Simulation summary

one Na atom on free-standing pristine monolayer 1H-MoTe2
functional: HSE06+rVV10 on r²SCAN+rVV10 geometries
remark: not checked against measurements
ΔE‡ for passage through the sheet, relative to the landing site: 3.26 eV

one tungsten atom on an unsupported 1H-WS2 monolayer with two neighbouring columns of sulfur removed
functional: r²SCAN+rVV10
remark: not checked against measurements; leaving the opening costs more
ΔE‡ for passage through the sheet, relative to the landing site: 2.07 eV

atomic fluorine (one atom) on free-standing pristine ML 1H-WS2
functional: RPBE-D3(0) on r²SCAN+rVV10 geometries
remark: r2SCAN+rVV10 missed the one such barrier measured; the atom probably desorbs more easily than it passes; partly strain, at r2SCAN+rVV10's lattice constant
activation barrier for migration from the landing site through the 2D layer: 3.92 eV

one Zn atom on unsupported monolayer 1H-MoS2 with a 21.8° tilt boundary of pentagon-heptagon pairs, S-S bonded
functional: r²SCAN+rVV10
remark: not checked against measurements; the saddle is unconfirmed; a trap on the path costs more to leave
ΔE‡ for passage through the sheet, relative to the landing site: 0.16 eV

individual Ag atom on a free-standing 1H-WS2 monolayer in which O occupies one S site of the upper S plane
functional: r²SCAN+rVV10
remark: not checked against measurements
through-layer migration barrier for an atom landing on the upper face, relative to its landing site: 7.11 eV
through-layer migration barrier for an atom landing on the lower face, relative to its landing site: 7.05 eV

one V atom on free-standing monolayer InSe with one Se vacancy in the upper face
functional: HSE06+rVV10 on r²SCAN+rVV10 geometries
remark: not checked against measurements; a trap on the path costs more to leave; from below, a trap on the path costs more to leave; leaving the opening costs more
through-layer migration barrier for an atom landing on the upper face, relative to its landing site: 0.76 eV
through-layer migration barrier for an atom landing on the lower face, relative to its landing site: 0.37 eV

single molybdenum adatom on suspended monolayer MoSe2 (1H polytype) without defects
functional: rev-vdW-DF2 on r²SCAN+rVV10 geometries
remark: not checked against measurements; a trap on the path costs more to leave; assumes that the spin changes freely
ΔE‡ for passage through the sheet, relative to the landing site: 0.19 eV

single Cr atom on S-deficient freestanding monolayer 1T-ZrS2, one S atom removed from the top surface
functional: HSE06+rVV10 on r²SCAN+rVV10 geometries
remark: not checked against measurements
through-layer migration barrier for an atom landing on the upper face, relative to its landing site: 2.84 eV
through-layer migration barrier for an atom landing on the lower face, relative to its landing site: 2.62 eV

single Cd atom on freestanding graphene with a double vacancy
functional: r²SCAN+rVV10
remark: not checked against measurements; a trap on the path costs more to leave
ΔE‡ for passage through the sheet, relative to the landing site: 0.90 eV

free-standing defect-free H-phase MoS2 monolayer with one Mo adatom, at 6% biaxial tensile strain
functional: RPBE on r²SCAN+rVV10 geometries
remark: not checked against measurements; may not be converged; a trap on the path costs more to leave; assumes that the spin changes freely
ΔE‡ for passage through the sheet, relative to the landing site: 0.00 eV

single lithium adatom on suspended monolayer MoS2 (1H polytype) without defects
functional: RPBE on r²SCAN+rVV10 geometries
remark: not checked against measurements
ΔE‡ for passage through the sheet, relative to the landing site: 4.32 eV

single Li atom on freestanding graphene with a divacancy whose 4 edge carbons each bind a single H
functional: r²SCAN+rVV10
remark: not checked against measurements
ΔE‡ for passage through the sheet, relative to the landing site: 0.66 eV

single Mn atom on free-standing graphene with a V4 pore formed by removing a C atom together with its three nearest neighbours, 6 rim atoms each capped by one H
functional: HSE06+rVV10 on r²SCAN+rVV10 geometries
remark: not checked against measurements; assumes that the spin changes freely
ΔE‡ for passage through the sheet, relative to the landing site: 1.44 eV

one Fe atom on free-standing monolayer 1H-MoS2 with O substituting both S atoms of one column
functional: HSE06+rVV10 on r²SCAN+rVV10 geometries
remark: not checked against measurements
ΔE‡ for passage through the sheet, relative to the landing site: 3.03 eV

one Zr atom on free-standing pristine monolayer 1H-NbS2
functional: rev-vdW-DF2
remark: not checked against measurements
ΔE‡ for passage through the sheet, relative to the landing site: 3.34 eV

one Nb atom adsorbed on freestanding graphene with an SW defect
functional: RPBE on r²SCAN+rVV10 geometries
remark: not checked against measurements
ΔE‡ for passage through the sheet, relative to the landing site: 3.51 eV

single Li atom on freestanding 1H-TaS2 monolayer with one S vacancy in the top S layer
functional: RPBE on rev-vdW-DF2 geometries
remark: not checked against measurements
through-layer migration barrier for an atom landing on the upper face, relative to its landing site: 3.77 eV
through-layer migration barrier for an atom landing on the lower face, relative to its landing site: 3.53 eV

one Au atom on free-standing pristine monolayer h-BN, at 4% biaxial tension
functional: rev-vdW-DF2 on r²SCAN+rVV10 geometries
remark: not checked against measurements
ΔE‡ for passage through the sheet, relative to the landing site: 7.12 eV

one Hf atom on a free-standing pristine SnS2 monolayer with the octahedral 1T structure
functional: HSE06+rVV10 on r²SCAN+rVV10 geometries
remark: not checked against measurements; a trap on the path costs more to leave; assumes that the spin changes freely
ΔE‡ for passage through the sheet, relative to the landing site: 1.07 eV

isolated In atom on suspended pristine single-layer h-BN
functional: RPBE on r²SCAN+rVV10 geometries
remark: not checked against measurements
ΔE‡ for passage through the sheet, relative to the landing site: 8.74 eV

one bismuth atom on an unsupported GaSe monolayer with one selenium vacancy on the upper side
functional: RPBE on r²SCAN+rVV10 geometries
remark: not checked against measurements; may not be converged
through-layer migration barrier for an atom landing on the upper face, relative to its landing site: 2.98 eV
through-layer migration barrier for an atom landing on the lower face, relative to its landing site: 1.09 eV

single-atom Fe on a suspended graphene monolayer with a 21.8° misorientation tilt grain boundary built from pentagons and heptagons
functional: r²SCAN+rVV10
remark: not checked against measurements
ΔE‡ for passage through the sheet, relative to the landing site: 4.12 eV

one Pt atom on free-standing pristine monolayer 1T-SnS2
functional: r²SCAN+rVV10
remark: not checked against measurements
ΔE‡ for passage through the sheet, relative to the landing site: 2.28 eV

one Pd atom on free-standing monolayer 1H-MoSe2 with a vacancy of one Mo and all its six Se neighbours
functional: RPBE on r²SCAN+rVV10 geometries
remark: not checked against measurements; the empty opening is metastable; leaving the opening costs more
ΔE‡ for passage through the sheet, relative to the landing site: 0.45 eV